First-principles data

compound	space group	functional	smallest direct bandgap in single-shot GW (G₀W₀) with spin–orbit effects [eV]	theoretical difference between the direct and fundamental band gaps (G0W0+SOC) [eV]
Y2ZrO5	Pnma	G0W0@r2SCAN (with r2SCAN's spin-orbit coupling added)	5.21	0.00
monoclinic LuOF	-	G0W0@r2SCAN (with r2SCAN's spin-orbit coupling added)	7.32	0.07
monoclinic RuAsTe	P2_1/c	G0W0@r2SCAN (with r2SCAN's spin-orbit coupling added)	1.57	0.26
rhombohedral Hf7Ca2O16	R-3	G0W0@r2SCAN (with r2SCAN's spin-orbit coupling added)	6.56	0.04
CuPt-ordered Ga2AsP	-	G0W0@r2SCAN (with r2SCAN's spin-orbit coupling added)	2.02	0.00
LaScS3	Pnma	G0W0@r2SCAN (with r2SCAN's spin-orbit coupling added)	3.37	0.00
spinel Si3N4	-	G0W0@r2SCAN	5.51	0.05
orthorhombic VKO3	Pbcm	G0W0@r2SCAN	5.83	0.02
monoclinic perovskite ScBiO3	-	G0W0@r2SCAN (with r2SCAN's spin-orbit coupling added)	4.28	0.18
orthorhombic BiSrLi	Pnma	G0W0@r2SCAN (with r2SCAN's spin-orbit coupling added)	0.97	0.00
orthorhombic Lu2BaO4	Pnma	G0W0@r2SCAN (with r2SCAN's spin-orbit coupling added)	5.27	0.00
rhombohedral WScN3	R3c	G0W0@r2SCAN (with r2SCAN's spin-orbit coupling added)	2.21	0.03